First-principles data

Al₂IrRh (Fm3̄m) was studied in isotropic Eliashberg theory in PBEsol, where its superconducting temperature by isotropic Eliashberg theory equals 0.0 K.
Within isotropic Eliashberg theory in PBEsol, BaGa2Ge2 (I4/mmm) is found to have a superconducting temperature by isotropic Eliashberg theory of 5.0 K.
Within isotropic Eliashberg theory in r2SCAN, RuTc₂Si₂ (I4/mmm) is found to have a superconducting temperature by isotropic Eliashberg theory of 3.1 K.
Within isotropic Eliashberg theory in r2SCAN, Li3Al2 (R-3m) is found to have a superconducting temperature by isotropic Eliashberg theory of 0.0 K.
Within isotropic Eliashberg theory in PBEsol, TiP-type hafnium phosphide is found to have a superconducting temperature by isotropic Eliashberg theory of 0.0 K.
PbMgLi₂ (Fm3̄m) was studied in isotropic Eliashberg theory in r2SCAN, where its superconducting temperature by isotropic Eliashberg theory equals 0.3 K.
Within isotropic Eliashberg theory in PBEsol, Be₅Lu (P6/mmm) is found to have a superconducting temperature by isotropic Eliashberg theory of 0.3 K.
Within isotropic Eliashberg theory in PBEsol, ZnIr₂Sc (Fm3̄m) is found to have a superconducting temperature by isotropic Eliashberg theory of 0.0 K.
Within isotropic Eliashberg theory in r2SCAN, Nb₄ErC₅ (R3̄m) is found to have a superconducting temperature by isotropic Eliashberg theory of 16.4 K.
LiCu2Al (Fm-3m) was studied in isotropic Eliashberg theory in PBEsol, where its superconducting temperature by isotropic Eliashberg theory equals 0.0 K.
BeLaSi (P6̄m2) was studied in isotropic Eliashberg theory in PBEsol, where its superconducting temperature by isotropic Eliashberg theory equals 6.6 K.
NbWB2 (Amm2) was studied in isotropic Eliashberg theory in PBEsol, where its superconducting temperature by isotropic Eliashberg theory equals 2.6 K.
Within isotropic Eliashberg theory in PBEsol, B20 AlPt is found to have a superconducting temperature by isotropic Eliashberg theory of 0.0 K.
Within isotropic Eliashberg theory in r2SCAN, Al₂Zn₂Sr (I4/mmm) is found to have a superconducting temperature by isotropic Eliashberg theory of 0.0 K.
NbW2B4 (Immm) was studied in isotropic Eliashberg theory in PBEsol, where its superconducting temperature by isotropic Eliashberg theory equals 3.1 K.
Within isotropic Eliashberg theory in PBEsol, half-Heusler MgNiSb (F-43m) is found to have a superconducting temperature by isotropic Eliashberg theory of 0.0 K.